DFT results

Within EAM (force field), orthorhombic intermetallic FeCo4PtNi6 in Immm is found to have an isotropic shear modulus μ (Hill approximation) of 67.57 GPa, a Young's modulus E in the Hill approximation of 180.4 GPa, a highest zone-center phonon frequency of the computed cell of 310.6 cm^-1, an energy of mixing ΔE_mix (reference states: FePt5Ni6 and FeCo5Ni6, both in space group Immm) of -13.56 meV atom⁻¹, a Poisson's ratio νH in the Hill approximation of 0.335 and an aggregate compressional wave velocity VP of 5.116 km s⁻¹. The (110) surface of Fe4RhPd4 in I4/mmm (11.2 Å film) was studied in BLYP, where its theoretical bandgap equals 0.00 eV.